Calculations on a neutral In vacancy (4-fold site) in In2Ga4N5As [P3] (36-atom cell) with MS0 yield a total spin magnetic moment of the cell of 3 Bohr magnetons and a maximum site-projected spin moment of 0.516 Bohr magnetons.